First-principles data

Calculations on a Zn atom (bonded to 4 O; 3.36 Å from the defect) at an O vacancy holding one H (charge +1; as H on metal; the missing O was bonded to 4 Zn; nearest metals Zn at 1.9 Å, Zn at 2.0 Å, Zn at 2.1 Å, Zn at 2.7 Å and Zn at 3.4 Å) in amorphous ternary oxide containing indium and zinc in a mole ratio of 1 to 3 with HSE06 on r²SCAN geometries (remark: such values missed their lab check; a learned potential made the glass) yield a ⁶⁷Zn NQCC (C_Q) of 31.7 MHz.